First-principles data

formula	symmetry	method	net moment [μB/atom]
CoNiB	Fmmm, no. 69	DFT-PBEsol	0.19